Calculated properties

Crystal & Symmetry & Case & Method & Result \\
\hline
Ag$_2$In$_2$Sn (101) surface & P4/mbm & 6.1 Å film & MVS & workfunction 4.04 eV \\
Al$_2$WO$_6$ & P4$_2$/mnm & vanadium dopant on a W site, 1 in 4 & hybrid DFT (HSE06) & calculated largest spacing between adjacent energy levels near the Fermi level 1.855 eV; calculated electronic gap between occupied and empty levels 0.233 eV; maximum site-projected spin moment 0.231 μ_B \\